* Si2GeO6 (space group C2): rSCAN (remark: doubtful: it includes the strain energy of another functional's geometry) energy of mixing from SiO2 and GeO2 in the P3221 structure 10.21 meV/atom